| formula | system | functional | mean Mg–N(ammine) distance [angstrom] | mean Mg–O(hydroxido) bond length [angstrom] | mean Mg–O(aqua) distance [angstrom] | total number of HBs donated to the outer solvating waters | number of H-bonds accepted by the solute from the outer waters |
|---|---|---|---|---|---|---|---|
| aqueous [Mg(NH3)(OH)(H2O)4]⁺ | octahedral, singlet | B3LYP-D4/C-PCM with 12 explicit outer waters | 2.182 | 2.031 | 2.147 | 9 | 6 |